DFT results

We ran r2SCAN on LuAlO$_{3}$ [Imma, orthorhombic] and found that its electronic part of the relative permittivity (ε$_{el}$) is 3.90, its ionic dielectric constant ε$_{ion}$ is 25.2, its index of refraction (n) is 1.97, its optical birefringence is 0.060, its normal-incidence reflectance below the band gap is 0.107 and its electronic dipole polarizability is 5.82 Å³ per formula unit. As measured, LuAlO3 (Pnma) has a refractive index of 1.94 (298 K, Ce-activated).